Simulation summary

1. an isolated pair of neutral W and Bi atoms, lowest electronic state found, relative to the separate atoms: scalar-relativistic LDA (remark: not checked against measurements) interaction energy at a separation of 0.45 Å 8038.3 eV, interaction energy at a separation of 0.5 Å 5575.2 eV, interaction energy at a separation of 0.6 Å 2883.7 eV, interaction energy at a separation of 0.7 Å 1608.0 eV, interaction energy at a separation of 0.8 Å 937.3 eV, interaction energy at a separation of 0.9 Å 566.9 eV
2. amorphous Ga-Zn oxide (Ga:Zn = 2:1), O atom (bonded to 3 Ga and 1 Zn at 1.85 to 2.28 Å), defect-free, quenched sample 1: r2SCAN meta-GGA (remark: such values missed their lab check; a learned potential made the glass) C_Q(¹⁷O) -3.59 MHz, quadrupole asymmetry parameter η 0.58
3. gas-phase dissociative electron attachment e⁻ + SnCl3(StBu) → SnCl2(StBu) + Cl⁻: B2GP-PLYP-D3(BJ)//ωB97X-D3(BJ) (remark: not checked against measurements) thermochemical threshold at 0 K 0.03 eV
4. interstitial H near the interface of amorphous HfO2 on amorphous SiO2, 4.0 Å into the amorphous HfO2 from interface 2, bonded to 1 O at charge +1, bonded to 3 Hf at charge -1: TASK (remark: one site in one model; a metastable level in HSE06; the H stays a proton, with its electrons on the stack's own atoms; not converged with the cell's size; the same calculation in HSE06 missed its lab check) +1/0 CTL referenced to the VBM of amorphous HfO2 4.57 eV